Q: What does ωB97M-V/SMD//B3LYP-D4 give for the aqueous-phase reaction between H2O and Si(OH)3(Ge(GeH3)3) producing Si(OH)4 and GeH(GeH3)3 (undissociated molecules at 1 mol/L in pure water, no explicit solvent) (remark: checked against only a few measurements)?
A: The ΔG at 25 °C is -101.1 kJ/mol and the electronic reaction energy is -77.1 kJ/mol.

Task: estimate the PBE0-D3(BJ) on r²SCAN+rVV10 geometries result for the reaction Ge-Ge + H2 → Ge-H + H-Ge of one molecule with one Ge-Ge bond in amorphous GeSe network (at one 2.5 Å bond picked for a low product, with the attacked Ge bonded to 3 Se and 1 Ge, and the leaving Ge to 4 Ge at angles of 82°, 107° and 112° to the bond) (remark: not checked against measurements; a learned potential made the glass).
Answer: relative energy ΔE of the reactant complex (free gas + empty glass = 0) 0.30 eV

Q: What does ωB97M-V//ωB97X-D3(BJ) give for the bimolecular gas-phase abstraction step CH3 + Ta(CH3)3Cl2 → CH3Cl + Ta(CH3)3Cl (remark: this method missed its lab check on transition metals' reaction enthalpies; strong spin-orbit coupling is left out)?
A: The ΔHr(T = 298 K) is 62.8 kJ/mol, the reaction free energy ΔG at 100 °C and 1 bar is 49.0 kJ/mol, the reaction free energy ΔG at 200 °C and 1 bar is 45.1 kJ/mol, the reaction free energy ΔG at 300 °C and 1 bar is 41.3 kJ/mol and the reaction free energy ΔG at 400 °C and 1 bar is 37.5 kJ/mol.

Task: estimate the PBEsol on HSE06 geometries result for an O vacancy with added 2 F (charge 0; 0.8 Å into the amorphous HfO2 from the interface; nearest its centre are F at 0.9 Å, F at 1.3 Å and Hf at 1.8 Å) in a stack of amorphous HfO2 on amorphous SiO2 (remark: atoms' shifts narrowly missed their lab check; one small model of the interface; includes a wider rearrangement of the stack).
Answer: initial-state O 1s BE with the defect minus that without it, for one atom 4.3 Å from the defect center 0.30 eV